We ran DFT (PBEsol) on Y2FeC2 (C2/m) (spins alternating (100) planes) and found that its volumetric mass density is 5.668 g/cc and its avg. NN distance r_NN is 2.065 Å.

We ran r2SCAN meta-GGA on AlVNb2O8 (Cm) (spins alternating (001) planes) and found that its volumetric mass density is 4.421 g/cc and its avg. NN distance r_NN is 1.879 Å.

We ran HSE06 hybrid DFT on Cu4CdHgCl8 (Amm2, no. 38) and found that its volumetric mass density is 4.065 g/cc, its avg. NN distance r_NN is 2.377 Å, its a-axis length is 7.752 Å, its length of lattice vector b is 7.753 Å, its lattice parameter c is 11.57 Å and its avg. NN distance at the Cl site (3 neighbors) is 2.409 Å.

When PbZn4Se2Te3 (I-4m2, no. 119) is calculated with r2SCAN meta-GGA, the volumetric mass density is 5.768 g/cc, the avg. NN distance r_NN is 2.606 Å, the a-axis length is 4.258 Å, the lattice parameter c is 32.06 Å and the avg. NN distance at the Zn site (4 neighbors) is 2.569 Å.

We ran DFT (PBEsol) on Au5CoNi2 (I4/mmm, no. 139) and found that its volumetric mass density is 16.43 g/cc, its avg. NN distance r_NN is 2.737 Å, its a-axis length is 5.544 Å, its lattice parameter c is 7.638 Å and its avg. NN distance at the Au site (12 neighbors) is 2.748 Å.

In the lab, CuInS2 (chalcopyrite, I-42d) shows a density of 4.74 g/cm³ (298 K). We ran r2SCAN meta-GGA on copper indium sulfide (P1, no. 1) and found that its volumetric mass density is 4.738 g/cc, its avg. NN distance r_NN is 2.339 Å, its a-axis length is 6.770 Å, its length of lattice vector b is 6.771 Å and its lattice parameter c is 7.848 Å.

In experiments on unstrained Mg2C (cubic, Fm-3m), the density is 2.503 g/cm³. We ran HSE06 hybrid DFT on antifluorite dimagnesium carbide (ε_biax = -0.75% in the (001) plane) and found that its volumetric mass density is 2.579 g/cc, its avg. NN distance r_NN is 2.332 Å, its shortest C–X distance (X in the first shell) is 2.332 Å, its longest C bond length in the first coordination shell is 2.332 Å and its lattice strain Δd/d_0 of the (001) planes is 0.006 %.

We ran r2SCAN meta-GGA on BaSn2O5 (C2/m, no. 12) and found that its volumetric mass density is 6.361 g/cc, its avg. NN distance r_NN is 2.098 Å, its a-axis length is 17.97 Å, its length of lattice vector b is 4.090 Å, its lattice parameter c is 9.862 Å and its conventional unit cell angle β is 100.6 degrees.

When Cs3SbBr6 (Fm-3m, no. 225) is calculated with r2SCAN meta-GGA, the volumetric mass density is 3.555 g/cc, the avg. NN distance r_NN is 3.164 Å, the a-axis length is 12.32 Å and the avg. NN distance at the Sb site (6 neighbors) is 2.793 Å.

When Zr2OF5 (I4/mmm) is calculated with r2SCAN meta-GGA, the volumetric mass density is 3.386 g/cc, the avg. NN distance r_NN is 2.046 Å, the a-axis length is 5.925 Å, the lattice parameter c is 8.197 Å and the avg. NN distance at the Zr site (6 neighbors) is 2.082 Å.

When FePtCuNi2 (Cm, no. 8) (R3m ordering, 20% unlike pairs) is calculated with DFT (PBEsol), the volumetric mass density is 11.95 g/cc and the avg. NN distance r_NN is 2.493 Å.

When Cs2KVI6 (Fm-3m) is calculated with r2SCAN meta-GGA, the volumetric mass density is 4.080 g/cc, the avg. NN distance r_NN is 3.142 Å, the a-axis length is 12.21 Å and the average distance from the I site to the atoms in its nearest-neighbour shell is 2.778 Å.

When Mg2Ge2S3Se (C2/m, no. 12) is calculated with DFT (PBEsol), the volumetric mass density is 4.023 g/cc, the avg. NN distance r_NN is 2.654 Å, the a-axis length is 6.539 Å, the length of lattice vector b is 3.776 Å, the lattice parameter c is 12.53 Å and the conventional unit cell angle β is 100.0 degrees.

When Ti3SbTe6 (R-3, no. 148) is calculated with r2SCAN meta-GGA, the volumetric mass density is 5.807 g/cc, the avg. NN distance r_NN is 2.813 Å, the a-axis length is 6.728 Å, the lattice parameter c is 22.56 Å and the avg. NN distance at the Sb site (6 neighbors) is 3.091 Å.

We ran r²SCAN+D3(BJ) on TaNbO4 (R3m) and found that its volumetric mass density is 7.604 g/cc, its avg. NN distance r_NN is 2.067 Å, its a-axis length is 2.997 Å, its lattice parameter c is 28.46 Å and its avg. NN distance at the O site (3 neighbors) is 2.067 Å.

When Co2Al2Cu3 (I4mm, no. 107) is calculated with r2SCAN meta-GGA, the volumetric mass density is 7.277 g/cc, the avg. NN distance r_NN is 2.466 Å, the a-axis length is 2.861 Å, the lattice parameter c is 20.21 Å and the avg. NN distance at the Al site (12 neighbors) is 2.603 Å.